Simulation summary

| crystal | space group | theory | result |
|---|---|---|---|
| Si4C3Ge | Pmm2 | DFT-r2SCAN | density of states within about 0.4 eV of the Fermi energy 0.094 states/eV per atom |
| cubic Bi4Pt4ScY3 | P-43m, cubic | DFT (LDA) | atomic volume 23.5 A^3/atom |